Computed values

LaCa intermetallic in R-3m by HSE03 -> theoretical band gap 0.0 eV
HfNi5 intermetallic in Cmmm, (100)-plane biaxial strain: +3% by rev-vdW-DF2 (remark: doubtful: the average over energy may be far from the value at the Fermi level itself, and can even change the other way) -> density of states within about 0.2 eV of the Fermi level 1.020 states/eV per atom
Zr5C2N3 in P-6m2, using the Nb5C2N3 cell parameters by DFT (PBEsol) -> resistivity at 300 K 38 μΩ cm
HgYO6I in P312, using the AcHgO6I cell parameters by r2SCAN+D3(BJ) -> theoretical smallest direct gap 1.703 eV
Au2CuAl3 in P-3m1 by DFT-LDA -> density of states within about 0.2 eV of the Fermi level 0.250 states/eV per atom
Pt2Br5ClI2 in Cm by r2SCAN+D3(BJ) (remark: doubtful) -> hole mass (harmonic mean over directions) 1.407 m_e
Pb4Be2S3Se3 in C2/m by r2SCAN-L -> hole mass (harmonic mean over directions) 0.434 m_e
scandium tin oxide Sc4SnO8 in C2/m, using the Ga4SnO8 cell parameters by HSE06 hybrid DFT -> theoretical band gap 5.9 eV
TaNbPd intermetallic in P4/nmm by DFT (PBEsol) -> volume 17 Å³ per atom
nickel molybdenum oxide NiMoO3 in R-3 by rVV10 -> theoretical band gap 0.0 eV
KBrCl2 in R-3m by r2SCAN meta-GGA -> elastic Debye temperature 129.4 K
RhCu2In intermetallic in I-4m2, using the RhZn2In cell parameters by DFT (PBEsol) -> density of states within about 0.2 eV of the Fermi level 0.503 states/eV per atom, mean Fermi velocity 5.593 10⁵ m/s, Drude plasma energy (mean over directions) 5.497 eV, Drude plasma energy (in the basal plane) 4.864 eV, Drude plasma energy (along c) 6.581 eV, resistivity times mean free path, ρλ (mean over directions) 10.01 10⁻¹⁶ Ω m²
NbZnPt2 intermetallic in P4/mmm by HSE06 hybrid DFT -> density of states within about 0.4 eV of the Fermi level 0.495 states/eV per atom, highest zone-centre vibration of the computed cell 241.6 cm⁻¹, energy of mixing from NbPt and ZnPt in the P4/mmm structure 295.2 meV/atom
Pb5Se4Te in I4/mmm by DFT (PBEsol) (remark: without LO-TO splitting) -> highest zone-center phonon frequency 138 cm⁻¹
HgCd3S2Te2 in P3m1, under 6 GPa by DFT-LDA (remark: without LO-TO splitting) -> highest zone-center phonon frequency 315 cm⁻¹
SrHg2Al2 intermetallic in I4/mmm by DFT (PBEsol) -> elastic constant C33 88.97 GPa, elastic constant C44 33.61 GPa, Poisson's ratio (Hill average) 0.304, longitudinal speed of sound in a polycrystal 3.568 km/s, transverse speed of sound in a polycrystal 1.894 km/s, elastic Debye temperature 221.9 K
CdZn3O2S2 in C2 by r2SCAN+D3(BJ) -> formation energy -1.2 eV per atom
Al2PN in P4/mmm by r2SCAN+rVV10 -> volume 12 Å³ per atom
ZrPS in P4/nmm by DFT (PBEsol) -> resistivity times mean free path, ρλ (along c) 49.83 10⁻¹⁶ Ω m²
calcium zirconium chloride CaZrCl6 in Fm-3m by r2SCAN meta-GGA -> lowest optical phonon at the zone centre (negative if imaginary) -38.39 cm⁻¹
zinc hafnium nitride ZnHfN2 in I41/amd by r2SCAN meta-GGA -> density 10.00 g/cm³, mean distance to the nearest neighbour 2.179 Å, lattice constant a 4.342 Å, lattice constant c 9.576 Å, shortest distance from Zn to another atom 2.179 Å
TiRh2Zn intermetallic in Fm-3m by HSEsol+SOC -> theoretical band gap 0.0 eV
Ti2CN in Pnnm by DFT-LDA -> density of states within about 0.2 eV of the Fermi level 0.448 states/eV per atom
zirconium zinc antimonide ZrZnSb2 in Amm2 by r2SCAN meta-GGA -> density of states within about 0.2 eV of the Fermi level 0.543 states/eV per atom, Drude plasma energy (mean over directions) 5.058 eV, resistivity times mean free path, ρλ (mean over directions) 13.62 10⁻¹⁶ Ω m²